{"formula": "Mn10Sn3Si3", "sg": "P-62m", "xc": "DFT-r2SCAN", "magnetic moment per atom [μB per atom]": 2.0}
{"formula": "Ag2CdGeS4", "sg": "Pc", "xc": "DFT-r2SCAN", "K0 [GPa]": 58}
{"formula": "Ca5Si2N6", "sg": "C2/c", "xc": "DFT-r2SCAN", "K0 [GPa]": 105}
{"formula": "KRu2P2", "sg": "I4/mmm", "xc": "r2SCAN+rVV10", "formation energy per atom [eV per atom]": -0.7}
{"formula": "HfTi2C2", "sg": "C2/c", "xc": "DFT-r2SCAN", "mean atomic volume [Å3/atom]": 13}
{"formula": "SrAcTl2", "sg": "Fm-3m", "xc": "DFT-r2SCAN", "K0 [GPa]": 38}
{"formula": "Ag7Cd4SnGe4S16", "sg": "P1", "xc": "r2SCANh", "mean atomic volume [Å3/atom]": 23}
{"formula": "SrGd2O4", "sg": "Pnma", "xc": "DFT-HSE06", "calculated direct band gap [eV]": 5.07}